Pt₂YKSb₂ [P6₃/mmc, No. 194] | PBEsol | ΔEf: -0.78 eV atom⁻¹
LaYO2Se [I4mm] | r2SCAN | ΔEf: -3.36 eV atom⁻¹
NiZrAs [Pnma, No. 62] | r2SCAN | ΔEf: -0.96 eV atom⁻¹
ThCr2Si2-type PrNi2As2 [I4/mmm] | r2SCAN | ΔEf: -0.87 eV atom⁻¹